Simulation summary

Crystal & Space group & Functional & Formation energy [eV per atom] \\
\hline
rhombohedral ordered InP$_{0.5}$Sb$_{0.5}$ & R3m & PBE & -0.1 \\
trigonal Li$_2$BaMgP$_2$O$_8$ & P-3 & SevenNet-0 (machine-learned potential) & -2.7 \\
Hf2ZrTi2N5 & R-3m & MACE-MPA-0 (machine-learned potential) & -1.8 \\
orthorhombic Hf$_2$TaTiN$_4$ (hafnium tantalum titanium nitride) & Cmmm & PET-OMat-S (machine-learned potential) & -1.6 \\